Computed values

r²SCAN+rVV10 run on LiBC (space group No. 194) finished: density = 2.18 g/cm³, energy above competing phases = -88 meV/atom, cohesive energy = 5.66 eV/atom